Calculated properties

Q: What does GGA-PBEsol give for the (11-20) rhombohedral Ag6Al surface [R-3] (film 11.3 angstroms in thickness)?
A: The surface energy σ is 1.2 J m-2.

Task: estimate the GGA-PBEsol result for the (100) tetragonal TiCoAl surface [I4mm] (film 8.5 angstroms in thickness).
Answer: surface energy σ 2.5 J m-2

Task: estimate the HSE result for the (100) rhombohedral La5NS4 surface [R-3m] (film 13.6 angstroms in thickness) (remark: doubtful: it includes the strain energy of another functional's geometry).
Answer: surface energy σ 1.1 J m-2

Q: What does MS0 give for the (010) orthorhombic Ta2Pd surface [Fmmm] (film 12.8 angstroms in thickness) (remark: doubtful: it includes the strain energy of another functional's geometry)?
A: The surface energy σ is 2.5 J m-2.

Q: What does PET-OMat-S (machine-learned potential) give for the (010) orthorhombic Mn5FeCo6 surface [Cmmm] (film 11.9 angstroms in thickness)?
A: The surface energy σ is 2.4 J m-2.

Task: estimate the r2SCAN+D3(BJ) result for the (001) orthorhombic ScNbB3 surface [Cmcm] (film 10.9 angstroms in thickness) (remark: doubtful: it includes the strain energy of another functional's geometry).
Answer: surface energy σ 3.7 J m-2

Task: estimate the r²SCAN result for the (11-20) rhombohedral In2O3 surface (film 11.0 angstroms in thickness).
Answer: surface energy σ 1.5 J m-2

Task: estimate the r²SCAN result for the (100) surface of CdZn2Te3 [Cmc21] (13.1 Å film).
Answer: surface energy σ 0.3 J m-2

Q: What does r²SCAN give for the (110) cubic ThAu2In surface [Fm-3m] (film 5.0 angstroms in thickness)?
A: The surface energy σ is 1.0 J m-2.

Task: estimate the PBEsol+SOC result for the (10-10) surface of WNi2 [P6/mmm] (10.5 Å film).
Answer: surface energy σ 3.0 J m-2

Q: What does HSE give for the (010) orthorhombic Ag2CuAl4 surface [Imm2] (film 9.6 angstroms in thickness) (remark: doubtful: it includes the strain energy of another functional's geometry)?
A: The surface energy σ is 1.0 J m-2.

Q: What does SG4 give for the (10-10) surface of MgIn2 [P-62m] (19.4 Å film) (remark: doubtful: it includes the strain energy of another functional's geometry)?
A: The surface energy σ is 0.7 J m-2.

Task: estimate the DFT-LDA result for the (100) surface of Mg4PdAl [I422] (6.7 Å film) (remark: doubtful: it includes the strain energy of another functional's geometry).
Answer: surface energy σ 1.0 J m-2

Q: What does r²SCAN give for the (101) tetragonal RhPt surface [P4/nmm] (film 10.2 angstroms in thickness)?
A: The surface energy σ is 2.3 J m-2.

Q: What does GGA-PBEsol give for the (100) surface of ScZrSi [P4/nmm] (8.0 Å film)?
A: The surface energy σ is 1.7 J m-2.

Task: estimate the WC result for the (110) orthorhombic Ca2GaSi surface [Amm2] (film 8.9 angstroms in thickness) (remark: doubtful: it includes the strain energy of another functional's geometry).
Answer: surface energy σ 0.9 J m-2

Q: What does GGA-PBEsol give for the (100) surface of Sr4PbS5 [I4/mmm] (8.4 Å film)?
A: The surface energy σ is 0.8 J m-2.

Q: What does HISS give for the (010) orthorhombic PdCu5Zn6 surface [Cmmm] (film 17.2 angstroms in thickness) (remark: doubtful: it includes the strain energy of another functional's geometry)?
A: The surface energy σ is 1.4 J m-2.

Task: estimate the HSE result for the (110) tetragonal TaCuZn2 surface [P4/mmm] (film 3.9 angstroms in thickness) (remark: doubtful: it includes the strain energy of another functional's geometry).
Answer: surface energy σ 1.7 J m-2

Q: What does WC give for the (001) surface of SnS [P212121] (8.3 Å film) (remark: doubtful: it includes the strain energy of another functional's geometry)?
A: The surface energy σ is 0.3 J m-2.

Q: What does r²SCAN give for the (100) orthorhombic CaNbBi2O8 surface [Cmmm] (film 10.4 angstroms in thickness)?
A: The surface energy σ is 0.7 J m-2.

Q: What does r²SCAN give for the (11-20) hexagonal ordered W0.75Mo0.25C surface [P-6m2] (film 5.8 angstroms in thickness)?
A: The surface energy σ is 3.9 J m-2.

Q: What does GGA-PBEsol give for the (100) tetragonal WRh3 surface [I4/mmm] (film 7.6 angstroms in thickness)?
A: The surface energy σ is 3.1 J m-2.

Q: What does r²SCAN give for the (010) orthorhombic Mg2CdS2Se surface [Cmc21] (film 7.1 angstroms in thickness)?
A: The surface energy σ is 0.5 J m-2.

Task: estimate the DFT-LDA result for the (100) tetragonal Cs2MoOCl5 surface [I4mm] (film 10.7 angstroms in thickness) (remark: doubtful: it includes the strain energy of another functional's geometry).
Answer: surface energy σ 0.2 J m-2

Q: What does r²SCAN give for the (100) tetragonal BaVNiAs2 surface [I-4m2] (film 5.9 angstroms in thickness) (remark: doubtful)?
A: The surface energy σ is 1.2 J m-2.

Task: estimate the HSE result for the (100) tetragonal Pd2Au2Bi surface [P4/mbm] (film 3.6 angstroms in thickness) (remark: doubtful: it includes the strain energy of another functional's geometry).
Answer: surface energy σ 1.1 J m-2

Q: What does TM give for the (101) tetragonal Ta2NbAl2 surface [P4/mbm] (film 12.4 angstroms in thickness) (remark: doubtful: it includes the strain energy of another functional's geometry)?
A: The surface energy σ is 2.9 J m-2.

Task: estimate the rSCAN result for the (110) orthorhombic ZrSnS4 surface [Imma] (film 10.3 angstroms in thickness) (remark: doubtful: it includes the strain energy of another functional's geometry).
Answer: surface energy σ 0.4 J m-2

Task: estimate the MACE-MPA-0 (machine-learned potential) result for the (101) surface of Ru4CoAl5 [P4/mmm] (11.6 Å film).
Answer: surface energy σ 2.6 J m-2

Q: What does BEEF-vdW give for the (111) cubic Nb2Ru6B surface [Fm-3m] (film 13.6 angstroms in thickness) (remark: doubtful: it includes the strain energy of another functional's geometry)?
A: The surface energy σ is 2.7 J m-2.

Task: estimate the MACE-MPA-0 (machine-learned potential) result for the (11-20) hexagonal CaAuAs surface [P-6m2] (film 6.5 angstroms in thickness).
Answer: surface energy σ 0.8 J m-2